First-principles data

Compound & Functional & Remark & Result \\
\hline
surface reaction SiI₃N(CH₃)₂_ads → N(CH₃)₂_ads + SiI₃_ads on Mo₃Si(110), Si termination & RPBE//rev-vdW-DF2 & an adsorbate has partly split; the reactant is unbound in this method, so this means little & activation barrier from the adsorbed reactant 0.24 eV \\
Nb(CH₃O)_ads → Nb_ads + CH₃O_ads step on the Si-terminated NbSi₂(101̄2) surface & rev-vdW-DF2 & this method missed its lab check; the surface itself rearranges; a much lower path may exist; an earlier saddle may be higher & activation barrier from the adsorbed reactant 1.21 eV \\
PH* ⟶ H* + P* at the Si-terminated RhSi(011) surface (MnP structure, lattice constants b < a < c) & rev-vdW-DF2 & this method missed its lab check & activation barrier from the adsorbed reactant 0.48 eV \\
the reaction CH3C(O)2CC(CH2)O* → CH3C(O)O* + CH2C(C)O* on Rh(211) & rev-vdW-DF2 & this method missed its lab check & activation barrier from the adsorbed reactant 0.59 eV \\
the reaction Mo(N(CH3)2)4* → Mo(CH3NCH2)(N(CH3)2)3* + H* on Mo(110) & optB88-vdW//rev-vdW-DF2 & the same calculation in rev-vdW-DF2 missed its lab check & activation barrier from the adsorbed reactant 0.45 eV; energy of the transition state relative to the gas-phase reactant -3.53 eV \\
CCCC(ads) → CCC(ads) + C(ads) on mixed-terminated (Co/Si) CoSi(100) & RPBE//rev-vdW-DF2 & the surface itself rearranges & activation barrier from the adsorbed reactant 1.29 eV \\
surface reaction CH₂NCH₂_ads → CH₂N_ads + CH₂_ads at the Hf/N-terminated (100) surface of HfN & r2SCAN+rVV10//rev-vdW-DF2 & the same calculation in rev-vdW-DF2 missed its lab check; the program warned about an electronic state & activation barrier from the adsorbed reactant 0.84 eV \\
elementary step AlH₃Cl* → AlH₃* + Cl* at the Al/Co-terminated (110) surface of CoAl & optB88-vdW//rev-vdW-DF2 & the same calculation in rev-vdW-DF2 missed its lab check & activation barrier from the adsorbed reactant 0.14 eV \\
ligand dissociation (Al(CH₃CH(CH₂)CH₃)3Cl* → Al(CH₃CH(CH₂)CH₃)2Cl* + CH₃CH(CH₂)CH₃*) on the Al/Ir termination of IrAl(110) & optB88-vdW//rev-vdW-DF2 & the same calculation in rev-vdW-DF2 missed its lab check; a bond is so stretched that an adsorbate may be little more than its pieces; the path may not begin at the reactant's pose; DFT didn't follow the whole path & activation barrier from the adsorbed reactant 0.16 eV \\
surface reaction CH₃C(CH)O_ads → CH₃C(C)O_ads + H_ads on single-crystal Ru(101̄5) & rev-vdW-DF2 & this method missed its lab check & activation barrier from the adsorbed reactant 0.02 eV \\
the reaction IrCl(CO)3* → IrCl(CO)2* + CO* on Ir(111) & optB88-vdW//rev-vdW-DF2 & the same calculation in rev-vdW-DF2 missed its lab check; it probably has a faster way to split & activation barrier from the adsorbed reactant 0.03 eV; energy of the transition state relative to the gas-phase reactant -3.21 eV \\
elementary step Al(CH₃)₃Cl* → Al(CH₃)₃* + Cl* at the Al/Sc-terminated (111) surface of Al₃Sc & optB88-vdW//rev-vdW-DF2 & the same calculation in rev-vdW-DF2 missed its lab check; an adsorbate has partly split; the path may rise further; only an estimate, as no saddle converged & activation barrier from the adsorbed reactant 0.11 eV \\
the reaction Ir(Cp)* → Ir* + (Cp)* on Si-terminated IrSi(011) (axes b < a < c) & r2SCAN+rVV10//rev-vdW-DF2 & the same calculation in rev-vdW-DF2 missed its lab check; a much lower path may exist; DFT didn't follow the whole path & activation barrier from the adsorbed reactant 2.18 eV \\
the reaction CH2CH* → CH2* + CH* on Si-terminated PtSi(011) (axes b < a < c) & r2SCAN+rVV10//rev-vdW-DF2 & the same calculation in rev-vdW-DF2 missed its lab check & activation barrier from the adsorbed reactant 2.21 eV \\
the reaction NH* → H* + N* on Mo/Si-terminated tetragonal MoSi2(110) & optB88-vdW//rev-vdW-DF2 & the same calculation in rev-vdW-DF2 missed its lab check & activation barrier from the adsorbed reactant 1.37 eV \\
the reaction AlBrCl2* → AlCl2* + Br* on Al-terminated Al3Ta(110) & r2SCAN+rVV10//rev-vdW-DF2 & the same calculation in rev-vdW-DF2 missed its lab check & activation barrier from the adsorbed reactant 0.57 eV; energy of the transition state relative to the gas-phase reactant -1.92 eV \\
the reaction Cu(CH3CH(CH2)CH3)* → Cu(CH3C(CH2)CH3)* + H* on Al-terminated θ-CuAl2(001) & optB88-vdW//rev-vdW-DF2 & the same calculation in rev-vdW-DF2 missed its lab check; the barrier may be too low, as DFT didn't follow the whole path & activation barrier from the adsorbed reactant 0.77 eV \\
the reaction SiCl3OCH3* → CH3O* + SiCl3* on Si-terminated TaSi2(10-12) & rev-vdW-DF2 & this method missed its lab check; DFT didn't follow the whole path & activation barrier from the adsorbed reactant 0.42 eV; energy of the transition state relative to the gas-phase reactant -0.09 eV \\
the reaction (Cp)* → cyclo[CCHCHCHCH]* + H* on Si-terminated CoSi2(111) & rev-vdW-DF2 & this method missed its lab check & activation barrier from the adsorbed reactant 0.85 eV \\
splitting of chemisorbed AlClF₂ into adsorbed AlClF and a fluorine adatom on Al-terminated RuAl(100) & RPBE//rev-vdW-DF2 & - & activation barrier from the adsorbed reactant 1.04 eV; energy of the transition state relative to the gas-phase reactant -1.06 eV \\
reaction cyclo[CCHCHCHCHCH]* → CHCHCHCHCHC* on Al-terminated γ-TiAl(110) & optB88-vdW//rev-vdW-DF2 & the same calculation in rev-vdW-DF2 missed its lab check & activation barrier from the adsorbed reactant 0.74 eV \\
the reaction Pt(MeCp)(CH3)3* → Pt(CH3)3* + (MeCp)* on Pt(111) & r2SCAN+rVV10//rev-vdW-DF2 & the same calculation in rev-vdW-DF2 missed its lab check & activation barrier from the adsorbed reactant 0.44 eV; energy of the transition state relative to the gas-phase reactant -1.43 eV \\
SiCl₂N(CH₃)₂(ads) → SiClN(CH₃)₂(ads) + Cl(ads) on Ni-terminated δ-Ni₂Si(100) (axes b < a < c) & r2SCAN+rVV10//rev-vdW-DF2 & the same calculation in rev-vdW-DF2 missed its lab check & activation barrier from the adsorbed reactant 0.12 eV \\
splitting of chemisorbed AlFI into adsorbed AlI and a fluorine adatom on Al-terminated Al₃Ti(110) & r2SCAN+rVV10//rev-vdW-DF2 & the same calculation in rev-vdW-DF2 missed its lab check & activation barrier from the adsorbed reactant 0.66 eV \\